Computed values

compound	symmetry	case	theory	remark	formation energy E_f [eV]
AuCu₆Sn₅	Pm	neutral antisite tin on the copper sublattice (SnCu) (next to 1 Au, 2 Cu and 5 Sn), pure-element reservoirs, 24-atom supercell	DFT (PBEsol)	-	0.51
LaNi₄Cu	P-6m2	neutral lanthanum self-interstitial (Laᵢ), pure-element reservoirs, 36-atom supercell	PET-OMat-S (machine-learned potential)	-	3.10
Cd4Zn4Se7Te	Pm	neutral Te-on-Cd antisite (site 2 of 4), 32-atom cell, from the pure elements	DFT-LDA	doubtful: it includes the strain energy of another functional's geometry	2.47
GaAl₄P₂As₃	Imm2	neutral phosphorus vacancy (VP) (next to 4 Al), pure-element reservoirs, 30-atom supercell	vdW-DF-C09	doubtful: it includes the strain energy of another functional's geometry	3.98